First-principles data

An ordered monolayer of the alcohol C12H26O (R-OH → RO* + H*, R = dodecyl, H* on a surface anion) on unpassivated (110) face of rutile-structured GeO2 (surface density 2.8 molecules per nm², 1 in each cell) was studied in rev-vdW-DF2 (remark: this kind of calculation missed its lab check; sensitive to the slab's thickness; such changes were mostly too negative), where its change in work function on coating (the step in the vacuum level, with no band bending) equals -1.60 eV.
An ordered monolayer of the silanetriol C8H20O3Si (O-H* + R-Si(OH)3 → O-Si(OH)2R* + H2O, R = octyl) on hydroxylated m-HfO2(-111) (terminal OH: 2.3 per nm², bridging OH: 2.3 per nm²) (surface density 4.58 molecules per nm², 2 in each cell) was studied in rev-vdW-DF2 (remark: this kind of calculation missed its lab check; such changes were mostly too negative; the silanes aren't cross-linked), where its change in work function on coating (the step in the vacuum level, with no band bending) equals -1.00 eV.
An ordered monolayer of the aminosilane C15H36N2Si (O-H* + R-SiMe2(NMe2) → O-SiMe2R* + HNMe2, R = 11-aminoundecyl) on 4H-SiC(0001):OH, with a 1:1 ratio of OH to top-layer Si atoms (surface density 2.04 molecules per nm², 1 in each cell) was studied in optB88-vdW on rev-vdW-DF2 geometries (remark: this kind of calculation missed its lab check; on the hexagonally stacked one of this polytype's two terraces; such changes were mostly too negative; the uncoated slab has two close forms, which differ in work function), where its change in work function on coating (the step in the vacuum level, with no band bending) equals -0.21 eV.
An ordered monolayer of the thiol C12H10S (R-SH → RS* + H*, R = biphenyl-4-yl, H* on a surface anion) on bare wurtzite ZnO(10-10) (surface density 2.98 molecules per nm², 1 in each cell) was studied in r2SCAN+rVV10 on rev-vdW-DF2 geometries (remark: this kind of calculation missed its lab check; such changes were mostly too negative), where its change in work function on coating (the step in the vacuum level, with no band bending) equals -0.63 eV.
Within rev-vdW-DF2, an ordered monolayer of the thiol C10H5F17S (R-SH → RS* + ½ H2, R = 1H,1H,2H,2H-perfluorodecyl) on bare Ni(111) substrate (surface density 3.21 molecules per nm², 1 in each cell) (remark: this kind of calculation missed its lab check; such changes were mostly too negative) is found to have a change in work function on coating of -0.05 eV.
An ordered monolayer of the carboxylic acid C8H8O2 (R-COOH → RCOO* + ½ H2, R = benzyl) on bare Mo(110) substrate (surface density 3.58 molecules per nm², 1 in each cell) was studied in optB88-vdW on rev-vdW-DF2 geometries (remark: this kind of calculation missed its lab check; such changes were mostly too negative; noisy by about 0.05 eV; a carboxylate has bent over, and binds through its carbon too), where its change in work function on coating equals -0.69 eV.
Within BEEF-vdW on rev-vdW-DF2 geometries, an ordered monolayer of the sulfonic acid C8H18O3S (R-SO3H → RSO3* + H*, R = octyl, H* on a surface anion) on bare hexagonal La2O3(0001) (2.99 molecules per nm², 2 per cell) (remark: this kind of calculation missed its lab check; such changes were mostly too negative; includes a rearrangement of the surface) is found to have a change in work function on coating (the step in the vacuum level, with no band bending) of -0.28 eV.
Within rev-vdW-DF2, an ordered monolayer of the thiol C11H24S (R-SH → RS* + ½ H2, R = undecyl) on clean RuAl(110) surface (surface density 3.99 molecules per nm², 1 in each cell) (remark: this kind of calculation missed its lab check; r2SCAN+rVV10's magnetism here may be an artefact; such changes were mostly too negative) is found to have a change in work function on coating of -1.19 eV.
An ordered monolayer of the thiol C18H38S (R-SH → RS* + ½ H2, R = octadecyl) on bare CoSi2(111), ending in a Si-Co-Si trilayer (4.1 molecules per nm², 2 per cell) was studied in rev-vdW-DF2 (remark: this kind of calculation missed its lab check; such changes were mostly too negative), where its change in work function on coating equals -1.83 eV.
Within BEEF-vdW on rev-vdW-DF2 geometries, an ordered monolayer of the phosphonic acid C10H6F17O3P (R-PO(OH)2 → RPO3H* + ½ H2, R = 1H,1H,2H,2H-perfluorodecyl) on bare Ir(111) (2.24 molecules per nm², 1 per cell) (remark: this kind of calculation missed its lab check; such changes were mostly too negative) is found to have a change in work function on coating of -0.78 eV.
An ordered monolayer of the phosphonic acid C11H23O3P (R-PO(OH)2 → RPO3H* + ½ H2, R = undec-10-enyl) on bare Ta(110) substrate (surface density 5.21 molecules per nm², 2 in each cell) was studied in r2SCAN+rVV10 on rev-vdW-DF2 geometries (remark: this kind of calculation missed its lab check; such changes were mostly too negative), where its change in work function on coating equals -2.54 eV.
An ordered monolayer of the thiol C6H6S (R-SH → RS* + ½ H2, R = phenyl) on bare Mo2N(001) in its β phase (surface density 3.69 molecules per nm², 2 in each cell) was studied in optB88-vdW on rev-vdW-DF2 geometries (remark: this kind of calculation missed its lab check; r2SCAN+rVV10's magnetism here may be an artefact; such changes were mostly too negative; noisy by about 0.05 eV; a ring has leant over, and binds through its carbons), where its change in work function on coating equals -0.88 eV.
An ordered monolayer of the thiol C6H6S (R-SH → RS* + ½ H2, R = phenyl) on bare Rh(111) substrate (surface density 4.02 molecules per nm², 2 in each cell) was studied in optB88-vdW on rev-vdW-DF2 geometries (remark: this kind of calculation missed its lab check; such changes were mostly too negative; noisy by about 0.05 eV; a ring has leant over, and binds through its carbons), where its change in work function on coating equals -1.86 eV.
An ordered monolayer of the phosphonic acid C4H11O3P (R-PO(OH)2 → RPO3H* + H*, R = butyl, H* on a surface anion) on bare AlN(10-10) (2.59 molecules per nm², 2 per cell) was studied in BEEF-vdW on rev-vdW-DF2 geometries (remark: this kind of calculation missed its lab check; such changes were mostly too negative; protons moved, so the layer isn't quite the equation's product), where its change in work function on coating (the step in the vacuum level, with no band bending) equals 1.12 eV.
An ordered monolayer of the carboxylic acid C12H24O3 (R-COOH → RCOO* + H*, R = 11-hydroxyundecyl, H* on a surface anion) on bare rutile SnO2(110) (4.66 molecules per nm², 2 per cell) was studied in rev-vdW-DF2 (remark: this kind of calculation missed its lab check; sensitive to the slab's thickness; such changes were mostly too negative; not every molecule is bonded to the surface; protons moved, so the layer isn't quite the equation's product), where its change in work function on coating (the step in the vacuum level, with no band bending) equals -1.90 eV.
Within rev-vdW-DF2, an ordered monolayer of the phosphonic acid C18H39O3P (R-PO(OH)2 → RPO3H* + ½ H2, R = octadecyl) on bare Al(111) substrate (surface density 4.15 molecules per nm², 2 in each cell) (remark: this kind of calculation missed its lab check; such changes were mostly too negative; a thicker slab binds a little more weakly) is found to have a change in work function on coating of -1.74 eV.
An ordered monolayer of the sulfonic acid C10H5F17O3S (R-SO3H → RSO3* + H*, R = 1H,1H,2H,2H-perfluorodecyl, H* on a surface anion) on clean GaN(10-10) surface (surface density 2.43 molecules per nm², 2 in each cell) was studied in rev-vdW-DF2 (remark: this kind of calculation missed its lab check; such changes were mostly too negative), where its change in work function on coating (the step in the vacuum level, with no band bending) equals -0.09 eV.
Within r2SCAN+rVV10 on rev-vdW-DF2 geometries, an ordered monolayer of the thiol C8H18S (R-SH → RS* + ½ H2, R = octyl) on bare Nb(110) (5.21 molecules per nm², 2 per cell) (remark: this kind of calculation missed its lab check; such changes were mostly too negative) is found to have a change in work function on coating of -2.50 eV.
An ordered monolayer of the aminosilane C22H49NSi (O-H* + R-SiMe2(NMe2) → O-SiMe2R* + HNMe2, R = octadecyl) on hydroxylated monoclinic ZrO2(-111), with 4.5 bridging OH per nm² (2.25 molecules per nm², 1 per cell) was studied in optB88-vdW on rev-vdW-DF2 geometries (remark: this kind of calculation missed its lab check; such changes were mostly too negative; includes a rearrangement of the surface), where its change in work function on coating (the step in the vacuum level, with no band bending) equals 0.12 eV.
An ordered monolayer of the carboxylic acid C7HF5O2 (R-COOH → RCOO* + ½ H2, R = pentafluorophenyl) on clean TiN(100) surface (surface density 2.8 molecules per nm², 1 in each cell) was studied in BEEF-vdW on rev-vdW-DF2 geometries (remark: this kind of calculation missed its lab check; such changes were mostly too negative), where its change in work function on coating equals 1.28 eV.
Within optB88-vdW on rev-vdW-DF2 geometries, an ordered monolayer of the phosphonic acid C6H7O3P (R-PO(OH)2 → RPO3H* + H*, R = phenyl, H* on a surface anion) on clean RuO2(110) surface (surface density 2.55 molecules per nm², 1 in each cell) (remark: this kind of calculation missed its lab check; r2SCAN+rVV10's magnetism here may be an artefact; such changes were mostly too negative; noisy by about 0.05 eV; without spin, though the layer may be magnetic) is found to have a change in work function on coating of -1.07 eV.
An ordered monolayer of the carboxylic acid C13H26O2 (R-COOH → RCOO* + H*, R = dodecyl, H* on a surface anion) on unpassivated (110) face of rutile-structured TiO2 (surface density 3.49 molecules per nm², 2 in each cell) was studied in rev-vdW-DF2 (remark: this kind of calculation missed its lab check; sensitive to the slab's thickness; such changes were mostly too negative), where its change in work function on coating (the step in the vacuum level, with no band bending) equals -1.29 eV.
An ordered monolayer of the carboxylic acid C7H6O2 (R-COOH → RCOO* + ½ H2, R = phenyl) on clean NiAl(110) surface (surface density 4.33 molecules per nm², 2 in each cell) was studied in r2SCAN+rVV10 on rev-vdW-DF2 geometries (remark: this kind of calculation missed its lab check; such changes were mostly too negative), where its change in work function on coating equals -2.15 eV.
An ordered monolayer of the amine C8H19N (R-NH2 → RNH2*, R = octyl) on bare Au(111) (4.58 molecules per nm², 1 per cell) was studied in BEEF-vdW on rev-vdW-DF2 geometries (remark: this kind of calculation missed its lab check; such changes were mostly too negative; without the herringbone reconstruction), where its change in work function on coating equals -2.65 eV.